HSE06 on r2SCAN geometries predicts that an O atom (bonded to 2 In and 1 Ga; 3.90 Å from the defect) at interstitial H (charge -1; as a hydroxyl; nearest metals Ga at 2.4 Å, In at 2.8 Å, In at 2.8 Å, Ga at 2.9 Å and Zn at 2.9 Å) in amorphous InGaZnO4 of low density (5.53 g/cm³) (remark: such values missed their lab check; a learned potential made the glass; it may ionize in a larger cell; metals trap two of the electrons, and in HSE06 such forms are almost never as stable as charge +1; includes a lasting rearrangement of the glass) has a ¹⁷O QCC (C_Q) of 5.49 MHz.